Computed values

We ran hybrid DFT (HSE06) on Sr4MgZnAl2In4 (space group P1) and found that its calculated VBM–CBM gap is 0.00 eV. We ran hybrid DFT (HSE06) on Mn₈BC₃ (space group P422) and found that its calculated VBM–CBM gap is 0.00 eV. When TaW₃ (space group Immm) is calculated with OFR2, the electronic density of states near the Fermi level (within about 0.2 eV) is 0.368 states/eV per atom and the mean carrier speed at the Fermi energy is 7.749 10⁵ m/s. We ran DD-RSH-CAM on Rb₃LaF₆ (space group C2/m) and found that its calculated VBM–CBM gap is 12.05 eV. When Ga₂SSe₂ (space group Imm2) is calculated with hybrid DFT (HSE06) (remark: doubtful), the mh* (harmonic average over directions) is 1.100 mₑ. When YRu2Sb2 (space group I4/mmm) is calculated with revTPSS, the electronic density of states near the Fermi level (within about 0.2 eV) is 0.450 states/eV per atom. When Al₄N₃P (space group P-43m) is calculated with PET-MAD-S 1.6 (machine-learned potential), the G_Hill is 101.1 GPa, the VRH Young's modulus is 252.9 GPa, the C11 is 256.0 GPa, the C12 is 125.6 GPa, the C44 is 135.6 GPa and the νH is 0.251. We ran PET-OMAD-S (machine-learned potential) on Ag₂Al₂STeSe₂ (space group C2) (biaxially strained by -0.5% in the (001) plane) and found that its volume is 24.4 Å³/atom.